When C$_3$H$_6$Cl$_4$CuN$_2$O (space group P2$_1$/c) is calculated with r2SCAN+rVV10, the zz component of the Cu electric-field-gradient tensor in its principal axis system is -15.3 ×10²¹ V/m², the η$_Q$(Cu) is 0.10, the Cu quadrupolar coupling magnitude is 81.5 MHz, the highest NQR transition frequency for Cu is 40.8 MHz, the zz component of the O electric-field-gradient tensor in its principal axis system is -12.7 ×10²¹ V/m² and the η$_Q$(O) is 0.75.